C4 Nb4 Ta1 (3 1 -2) [C2/m] by r2SCAN+rVV10 -> surface energy 2.24 J/m^2